When the isolated neutral Ne–Ga diatomic system (CM-frame energies, classical scattering off the repulsive wall of the lowest electronic state found) is calculated with scalar-relativistic LDA (remark: not checked against measurements), the cross section for momentum transfer at an energy of 100 eV is 2.67 Å², the cross section for momentum transfer at an energy of 300 eV is 1.58 Å², the cross section for momentum transfer at an energy of 1000 eV is 0.741 Å² and the cross section for momentum transfer at an energy of 3000 eV is 0.338 Å².
We ran scalar-relativistic LDA on the isolated neutral Ne–Cd diatomic system (CM-frame energies, classical scattering off the repulsive wall of the lowest electronic state found) (remark: not checked against measurements) and found that its cross section for momentum transfer at an energy of 100 eV is 3.40 Å², its cross section for momentum transfer at an energy of 300 eV is 1.97 Å², its cross section for momentum transfer at an energy of 1000 eV is 0.974 Å² and its cross section for momentum transfer at an energy of 3000 eV is 0.457 Å².
We ran scalar-relativistic ωB97M-V on the isolated neutral C–Sc diatomic system (CM-frame energies, classical scattering off the repulsive wall of the lowest electronic state found) (remark: not checked against measurements) and found that its cross section for momentum transfer at an energy of 100 eV is 1.92 Å², its cross section for momentum transfer at an energy of 300 eV is 1.11 Å², its cross section for momentum transfer at an energy of 1000 eV is 0.469 Å² and its cross section for momentum transfer at an energy of 3000 eV is 0.184 Å².
We ran scalar-relativistic CCSD(T) on the isolated neutral P–Kr diatomic system (CM-frame energies, classical scattering off the repulsive wall of the lowest electronic state found) (remark: not checked against measurements) and found that its cross section for momentum transfer at an energy of 100 eV is 3.98 Å², its cross section for momentum transfer at an energy of 300 eV is 2.25 Å², its cross section for momentum transfer at an energy of 1000 eV is 1.08 Å² and its cross section for momentum transfer at an energy of 3000 eV is 0.503 Å².
We ran scalar-relativistic r²SCAN on the isolated neutral Mn–Pb diatomic system (CM-frame energies, classical scattering off the repulsive wall of the lowest electronic state found) (remark: not checked against measurements) and found that its cross section for momentum transfer at an energy of 100 eV is 4.90 Å², its cross section for momentum transfer at an energy of 300 eV is 3.03 Å², its cross section for momentum transfer at an energy of 1000 eV is 1.66 Å² and its cross section for momentum transfer at an energy of 3000 eV is 0.907 Å².
We ran scalar-relativistic LDA on an isolated neutral Sc–Sc atom pair (CM-frame energies, classical scattering off the repulsive wall of the lowest electronic state found) (remark: not checked against measurements) and found that its cross section for momentum transfer at an energy of 100 eV is 3.27 Å², its cross section for momentum transfer at an energy of 300 eV is 1.91 Å², its cross section for momentum transfer at an energy of 1000 eV is 0.958 Å² and its cross section for momentum transfer at an energy of 3000 eV is 0.442 Å².
When an isolated pair of neutral Fe and Hg atoms (lowest electronic state found, classical scattering by the repulsive part of the potential, by centre-of-mass energy) is calculated with scalar-relativistic CCSD(T) (remark: not checked against measurements; less sure, as one determinant describes the pair poorly), the cross section for momentum transfer at an energy of 100 eV is 4.67 Å² and the cross section for momentum transfer at an energy of 300 eV is 2.89 Å².
When an isolated neutral Ga–Ga atom pair (CM-frame energies, classical scattering off the repulsive wall of the lowest electronic state found) is calculated with scalar-relativistic ωB97M-V (remark: not checked against measurements), the cross section for momentum transfer at an energy of 100 eV is 3.67 Å², the cross section for momentum transfer at an energy of 300 eV is 2.34 Å², the cross section for momentum transfer at an energy of 1000 eV is 1.27 Å² and the cross section for momentum transfer at an energy of 3000 eV is 0.646 Å².